DFT results

With DFT (PBEsol), we obtain for Na4Cl3F in Pm-3m (remark: doubtful: the cell and its end members may not have kept one structure) a mixing enthalpy with respect to Fm-3m NaCl and Fm-3m NaF of 79.68 meV per atom.